First-principles data

When SrAu2Sn2 [I4/mmm] is calculated with DFT-r2SCAN, the ε2^inter(3 eV) is 13 and the ε2^inter(5 eV) is 5.5. When CuGe₆Y₂ [No. 38] is calculated with DFT-r2SCAN, the ε2^inter(3 eV) is 16 and the ε2^inter(5 eV) is 8.0. When AgCu2SbSe4 [I-42m] is calculated with DFT-r2SCAN, the mean Bader basin volume V_Bader of Ag is 23.1 Å3, the mean Bader basin volume V_Bader of Cu is 15.4 Å3, the mean Bader basin volume V_Bader of Sb is 24.3 Å3 and the mean Bader basin volume V_Bader of Se is 28.8 Å3. When C₃H₁₂B₅NO₁₀ [No. 2] is calculated with r²SCAN with spin–orbit coupling, the SOC-induced valence-band spin splitting is 0.00 meV, the coefficient α of the SOC-induced valence-band spin splitting is 0.00 eV Å, the magnitude of the conduction-band spin splitting is 0.00 meV and the spin-splitting coefficient αCB is 0.00 eV Å.